crystal & space group & system & theory & result \\
\hline
Ga$_{3}$AlN$_{4}$ & Cm & silver-for-gallium substitution & the study of a defect (r2SCAN, against HSE06's band edges, with one trapped carrier's self-interaction removed) & energy of formation of the defect with the Fermi energy at the gap centre, in the growth limit that favours it 5.36 eV \\
BaSi(PO$_{4}$)$_{2}$ & C2/m & - & r2SCAN+rVV10 & ρ$_{calc}$ 4.00 g/cm3; energy above the convex hull of competing phases -31 meV per atom; cohesive energy (E$_{coh}$) 5.96 eV/atom \\
Pt$_{11}$CuGe$_{24}$ & P2/m & - & r2SCAN & ρ$_{calc}$ 10.35 g/cm3; energy above the convex hull of competing phases 29 meV per atom; cohesive energy (E$_{coh}$) 4.71 eV/atom; density of states at the Fermi level 0.32 per eV per atom \\
lithium calcium orthosilicate (Li$_{2}$CaSiO$_{4}$) & I$\bar{4}$2m & (114) slab & r2SCAN & surface formation energy 1.3 J/m2 \\
RbC4O3N2H4I & P21/c & - & r2SCAN & total magnetic moment per atom 0.0 μB/atom \\
Cs2NaSmF6 & Fm-3m & - & r2SCAN & volume 19 Å^3/atom \\
Zr$_{4}$ZnGa$_{10}$Al & P4mm & - & PBEsol & volume 17 Å^3/atom \\
VMo4Si3 & I4/mcm & (110) surface & RPBE & O adsorption energy (RPBE) -0.81 eV \\